Simulation summary

Ga_i at the a-SiO$_2$/a-InGaZnO$_4$ interface (model no. 2), 0.9 Å past interface 2 into the amorphous InGaZnO$_4$, for q = +3 bound to 5 O, for q = +1 bound to 3 O + 1 Si / r2SCAN meta-GGA (remark: one site in one model; one charge is only metastable; not converged with the cell's size; an unsure charge correction; its depth differs with its charge; the same calculation in HSE06 missed its lab check) / +3/+2 CTL referenced to the VBM of amorphous InGaZnO$_4$ 3.93 eV
diamond-cubic Ge [Fd-3m], Nb on Ge's site, at the measured lattice, charge -1, spin 1, about Td symmetry, nucleus: Ge with 3 Ge at 2.44 Å and 1 Nb at 2.53 Å, 2.53 Å from the atom with the most spin, mean of 4 alike / HSE06 hybrid DFT / Voronoi spin population of the atom 0.031 electrons / site-projected net spin of s character (PAW sphere) -0.010 electrons / spin-up minus spin-down p occupation in the atom's PAW sphere -0.022 electrons / atomic d spin population ρ$_d$ (PAW sphere) 0.013 electrons
slab of hexagonal wurtzite AlN(0001) in contact on both sides with the (0001) surface of short-circuited ruthenium electrodes, 8 cation planes thick, hcp Ru strained to fit the film, abrupt single-domain model, with 1/3 N removed for each outermost cation at its top interface, polarized toward the top interface / r2SCAN+rVV10 (remark: not checked against measurements) / out-of-plane electric field in the film (negative when opposite to the polarization) -13.9 MV/cm
hexagonal GaN, lithium incorporated on the gallium sublattice neighboring manganese incorporated on the gallium sublattice, Cs geometry, charge q = 0 / r2SCAN meta-GGA / interatomic distance d_Li–N from the defect Li, averaged over 3 adjacent N atoms 1.992 angstrom / net μ$_{spin}$ 2 μ_B